Computed values

crystal	system	method	remark	¹⁷O quadrupolar coupling constant C_Q [MHz]
amorphous multicomponent oxide with In, Ga and Zn cations in a mole ratio of 1:1:4	O atom (bonded to 4 Zn at 1.92 to 2.06 Å), quenched structure 3, no defects	r²SCAN with semicore states	such values missed their lab check; a learned potential made the glass; the sign means little, as η is near 1	2.55